Calculations on intact adsorbed TiF4 on bare, unpassivated (001) surface of the C54 polymorph of TiSi$_{2}$ (at a coverage of 0.64/nm²) with r2SCAN on r2SCAN+rVV10 geometries (remark: the thin slab distorts; the surface is metastable, as it has a lower form) yield a work function (WF) of the surface with the adsorbed species of 4.53 eV. With r2SCAN, we obtain for a N dopant on an O site adjacent to a N dopant on an O site (N$_{\mathrm{O}}$–N$_{\mathrm{O}}$) in monoclinic HfO$_{2}$ (space group P2$_{1}$/c) (O sites: CN = 3 to Hf, d$_{avg}$ = 2.08 Å, and CN = 3 to Hf, d$_{avg}$ = 2.08 Å, M = 0 μB (q = 0), 1 μB (q = -1), metastable at q = -1) (remark: it has rearranged away from the named sites; one charge is never the lowest (negative U); from an extrapolated curve; such values missed their lab check) a reorganization energy in charge state -1, from the optimized geometry of charge state 0 of 0.96 eV and a mean number of phonons emitted (Huang–Rhys factor) on relaxing in charge state -1 from the charge 0 geometry of 33. Calculations on an O vacancy with added F (charge +1; 6.4 Å into the amorphous InGaZnO4 from the interface; nearest its centre are F at 0.0 Å, Ga at 1.9 Å and In at 2.2 Å) in a stack of bilayer of a-SiO$_{2}$ on top of a-InGaZnO$_{4}$ with PBEsol on HSE06 geometries (remark: atoms' shifts narrowly missed their lab check; one small model of the interface) yield a defect-induced initial-state O 1s core-level shift for one atom 3.4 Å from the defect center of 0.23 eV, a defect-induced initial-state Zn 2p core-level shift for one atom 3.5 Å from the defect center of 0.27 eV and a defect-induced initial-state O 1s core-level shift for one atom 3.6 Å from the defect center of 0.24 eV. With PBEsol + Landauer transport, we obtain for the Σ3 (110) twist grain boundary in fcc Au (remark: the same calculation in r2SCAN missed its lab check) a specific resistance (resistance × area) of 0.314 fΩ m², a mean reflection coefficient for electrons of 22.0 % and an area-normalised Landauer conductance, G/A of 0.7017 ×10¹⁵ S/m².